DFT results

We ran DFT-HSE06 on BaPb$_2$PdO$_4$ (I4/mmm) (remark: doubtful: it includes the strain energy of another functional's geometry) and found that its mixing energy relative to Ba$_3$PdO$_4$ and Pb$_3$PdO$_4$ in the I4/mmm structure is 56.57 meV/atom.

We ran DFT (LDA) on Ba2PbPdO4 (I4/mmm) (remark: doubtful: it includes the strain energy of another functional's geometry) and found that its mixing energy relative to Ba$_3$PdO$_4$ and Pb$_3$PdO$_4$ in the I4/mmm structure is -75.56 meV/atom.